Simulation summary

Hf₂CS [R-3m] | OFR2 (remark: doubtful: it includes the strain energy of another functional's geometry) | formation energy -1.42 eV/atom
Sc₄CNO₂ [I4/mmm] | DFT (PBEsol) | elastic constant C33 434.8 GPa | elastic constant C44 144.9 GPa | Poisson's ratio (Hill average) 0.193 | longitudinal speed of sound in a polycrystal 9.490 km/s | transverse speed of sound in a polycrystal 5.852 km/s | elastic Debye temperature 858.8 K
molybdenum triboride [R-3m], +2.4% biaxial strain parallel to (0001), zero out-of-plane strain | HSE06 hybrid DFT | calculated band gap 0.00 eV
Ra₂LaSbO₆ [R-3] | PET-MAD-S 1.6 (machine-learned potential) | lowest optical phonon at the zone centre (negative if imaginary) 29.76 cm⁻¹
ZrGaSe [P4/nmm] | HSE06 hybrid DFT | lowest optical phonon at the zone centre (negative if imaginary) 90.33 cm⁻¹
Ru2Ni [I4/mmm] | SOGGA (remark: without LO-TO splitting) | highest zone-center phonon 262 cm-1
Na₂CaO₂ [P-3m1] | MS2 (remark: doubtful: it includes the strain energy of another functional's geometry) | formation energy -1.86 eV/atom
In₃BP₃Sb [P3m1], in the unit cell of Ga₃BP₃Sb | r2SCAN meta-GGA (remark: without LO-TO splitting) | highest zone-center phonon 620 cm-1
Zr₃Hf₂AlC₂ [P3m1], in the unit cell of Zr₃Ta₂AlC₂ | DFT (PBEsol) | resistivity from phonons at 300 K (in the basal plane) 25.42 μΩ cm | resistivity from phonons at 300 K (along c) 198.0 μΩ cm | electron-phonon coupling constant λ 0.336 | electrons' mean free path at 300 K 7.715 nm
PTO [P2₁/m], +1.5% equibiaxial strain in (100) | r2SCAN meta-GGA | lowest optical phonon at the zone centre (negative if imaginary) 43.24 cm⁻¹ | mean electronic relative permittivity 4.935 | long-wavelength refractive index (mean over directions) 2.221 [expt.: unstrained PbTiO3 (P4mm): electronic permittivity = 7 (300 K), refractive index = 2.6977 (at 589 nm)]
BaAs₂ [C2/c] | HSE06 hybrid DFT | bulk modulus 45 GPa
BaCuInSi₂ [I-4m2] | MS-B86bl | volume 21.7 Å³/atom
KHBr₂ [R-3m], -3.6% [1-100] uniaxial strain, lateral dimensions fixed | DFT (PBEsol) (remark: without LO-TO splitting) | highest zone-center phonon 1008 cm-1
Cu₂AgAl₃S₆ [C2] | DFT-LDA (remark: doubtful: it includes the strain energy of another functional's geometry) | formation energy -0.87 eV/atom
AlInS2 [R-3m] | optB88-vdW | elastic constant C33 113.2 GPa | elastic constant C44 15.65 GPa | Poisson's ratio (Hill average) 0.309 | longitudinal speed of sound in a polycrystal 4.763 km/s | transverse speed of sound in a polycrystal 2.503 km/s | elastic Debye temperature 302.9 K
WNbAl₁₀ [P312] | r2SCAN meta-GGA | formation energy -0.22 eV/atom
ordered TiGe₀.₅Si₁.₅ [C2] | HSE06 hybrid DFT | density of states within about 0.2 eV of the Fermi level 0.289 states/eV per atom
Hf₂Mo₂CN₃ [P4/mmm] | SevenNet-0 (machine-learned potential) | lowest optical phonon at the zone centre (negative if imaginary) -111.4 cm⁻¹
HfAu₆Ga [P4/mmm] | HSE03 | calculated band gap 0.00 eV
ordered CdSe₀.₅Te₀.₅ [R3m] | PBEsol0 | calculated smallest direct gap 1.558 eV
Cs₂LaAgBr₆ [Fm-3m] | HSE06 hybrid DFT | density 4.235 g/cm³ | mean distance to the nearest neighbour 3.125 Å | lattice constant a 11.59 Å | mean distance from the La site to its 6 nearest neighbours 2.916 Å
KB₃S₅ [P1], uniaxial [010] strain of +2.4% | GW (G0W0@HSE06) | calculated smallest direct gap 4.766 eV
RbSnP [R3m] | DFT (PBEsol) | hole mass (harmonic mean over directions) 0.331 m_e | shear modulus (Hill average) 18.62 GPa | Young's modulus (Hill average) 46.36 GPa | elastic constant C11 61.74 GPa | elastic constant C12 20.72 GPa
HfGeO4 [P21212] | DFT (PBEsol) | hole mass (harmonic mean over directions) 1.473 m_e | shear modulus (Hill average) 76.96 GPa | Young's modulus (Hill average) 205.4 GPa | Poisson's ratio (Hill average) 0.335 | longitudinal speed of sound in a polycrystal 6.158 km/s
ordered K₀.₅Rb₁.₅GeAs₂ [Cm] | r2SCAN meta-GGA | electron effective mass 1.05 m_e
CsC2O2 [C2/m], +2.4% uniaxial strain along [010], other dimensions held | r2SCAN meta-GGA | calculated band gap 3.08 eV
NbPt₃ [Pm-3m] | r2SCAN meta-GGA | bulk modulus 271 GPa
NiPt₅Cu₄Ga₂ [C2/m] | r2SCAN meta-GGA | lowest optical phonon at the zone centre (negative if imaginary) 37.45 cm⁻¹
zinc metavanadate [C2], +0.75% equibiaxial strain in (100) | PET-OMat-S (machine-learned potential) | volume 14.8 Å³/atom
LuInS2 [P63/mmc], on the lattice of ScInS2 | LC-ωPBE | calculated smallest direct gap 6.242 eV
scandium thiophosphate [P-1] | MACE-MPA-0+D3(BJ) (machine-learned potential) | volume 20.9 Å³/atom
ordered Sc₀.₅Al₀.₅N [P3m1] | DFT (PBEsol) (remark: without LO-TO splitting) | highest zone-center phonon 745 cm-1